HSE06@PBE predicts that rhombohedral AlBP2 (R3m) has a calculated smallest direct gap of 2.355 eV.
PBE predicts that orthorhombic barium titanate (Amm2) has a calculated smallest direct gap of 2.868 eV. Experimentally, BaTiO3 (tetragonal, P4mm) has a smallest direct gap of 3.13 eV (single crystal, 298 K, from k^2 extrapolation, optical absorption edge).
GW (G0W0@PBE) predicts that perovskite-type rubidium niobate (Amm2) (+2.4% uniaxial strain along [001]) has a calculated smallest direct gap of 4.731 eV.
GW (G0W0@PBEsol) predicts that rhombohedral ScGaAl2S6 (R3) has a calculated smallest direct gap of 2.901 eV.
PET-OMat-S+D3(BJ) (machine-learned potential) gives In2Te5 (I4/m) a lowest optical phonon at the zone centre (negative if imaginary) of 37.72 cm⁻¹.
PET-MAD-S 1.6 (machine-learned potential) predicts that tetragonal CsPb4As3 (P4/mmm) (remark: doubtful: it relaxed to a cell whose proportions differ from the given one's by over 8%) has an energy of formation of -0.1 eV/atom.
MACE-MPA-0 (machine-learned potential) predicts that cubic PtNiSi (F-43m) has a volume of 15 Å³/atom.
PBE gives HfGeSi2O8 (Pmmm) (+1.2% uniaxial strain along [100]) a hole mass (harmonic mean over directions) of 1.719 m_e, an energy relative to the unstrained cell of 1.614 meV/atom and a uniaxial stress, positive in tension of 4.517 GPa.
MACE-MPA-0+D3(BJ) (machine-learned potential) predicts that rhombohedral Cd2SeTe (R3m) has an energy relative to the Pmc21 structure of 8.42 meV/atom.
MACE-MPA-0 (machine-learned potential) gives orthorhombic MgPbSn (Fmmm) an energy of formation of 0.0 eV/atom.
PBEsol gives a nanosheet of PbSn3O4 (+2.4% uniaxial strain along a shortest lattice vector, other dimensions held) (remark: doubtful) an ionization energy of 4.6 eV.
PET-OMat-S (machine-learned potential) predicts that hcp rhenium (+1% biaxial strain in the (11-20) plane) (remark: without LO-TO splitting) has a top optical phonon of 104 cm-1.